[LDA on r2SCAN+rVV10 geometries] unsupported (111) nanosheet comprising 5 cationic layers of orthorhombic Pca21-ZrO₂, polar along c, each face carrying 2 × 2 F in place of 2 O per 46 Å² (remark: not checked against measurements; includes the effect of the field from its faces' net charge; it may have no barrier to the lower form; only metastable): excess energy per surface area (mean of both faces, relative to the crystal and free HF and H2O at 0 K) = 0.000 J/m², energy relative to the bulk monoclinic (P21/c) phase and free HF and H2O at 0 K = 40.2 meV per cation, energy change from the bare film (per O replaced by 2 F, taking up HF and giving off H2O, negative if favorable) = -2.190 eV
[r2SCAN on r2SCAN+rVV10 geometries] unsupported (101) nanosheet comprising 8 cationic layers of orthorhombic Pca21-HfO₂, polar direction [001], 1×2 periodicity, OH⁻/H⁺ adsorbed on the positive/negative surface, 1 of each ion per 73 Å² cell (remark: not checked against measurements; includes the effect of the field from its faces' net charge): excess energy per surface area (mean of both faces, relative to the crystal and free H2O at 0 K) = 1.670 J/m², energy relative to the bulk monoclinic (P21/c) phase and free H2O at 0 K = 536.0 meV per cation, energy change from the bare film (per pair of charges put on the faces, taking up H2O, negative if favorable) = -3.889 eV
[one-shot HSE06 on r2SCAN+rVV10 orbitals and geometries] unsupported (111) nanosheet comprising 5 cationic layers of orthorhombic Pca21-Hf₀.₅Zr₀.₅O₂, polarization along c, alternating Hf and Zr planes, 2 F⁻ adsorbed on the positive surface and as many O replaced by F on the negative surface per 45 Å² cell (remark: not checked against measurements; includes the effect of the field from its faces' net charge; it may have no barrier to the lower form; only metastable): excess energy per surface area (mean of both faces, relative to the crystal and free HF and H2O at 0 K) = 0.486 J/m², energy relative to the bulk monoclinic (P21/c) phase and free HF and H2O at 0 K = 203.7 meV per cation, energy change from the bare film (per pair of charges put on the faces, taking up HF and giving off H2O, negative if favorable) = -2.294 eV